Simulation summary

formula & symmetry & case & method & remark & result \\
\hline
Ga3AlP4 & P-43m & Pd interstitial (Pd_i), ordered alloy & r²SCAN & a lower state may be missing; the spin is unsure & unpaired electron number in the q = +1 state 1; unpaired electron number in the q = 0 state 0.0; on-site magnetic moment of Pd in the +1 charge state, integrated over the PAW sphere 0.22 μB \\
the aqueous cleavage of the Si-N bond of Si(OH)3-NH2 (a cluster model of silicon nitride) by H2SO4 & - & 3 further explicit waters, etchant at 1 mol/L, its parts already together, associative path & ωB97M-V/C-PCM//B3LYP-D4 & this method missed its lab check; the change with temperature is unreliable; ωB97M-V's Si-N barriers are far below those from measured etch rates & common logarithm of the transition-state theory (TST) rate per bond per second with 1 molar pre-associated etchant at 160 °C 11.1 \\